DFT results

La3Ag3Si2Ge (P-62m), on the lattice of Gd3Ag3Si2Ge by PBEsol => stiffness matrix element C33 196.2 GPa, stiffness matrix element C44 80.81 GPa, Poisson's ratio νH in the Hill approximation 0.335, longitudinal sound velocity vl (polycrystalline) 4.786 km s⁻¹, polycrystalline transverse sound velocity 2.386 km s⁻¹, ΘD (elastic) 293.9 K
rhombohedral Bi2Se2S (#160) by TASK => electron effective mass 0.22 mₑ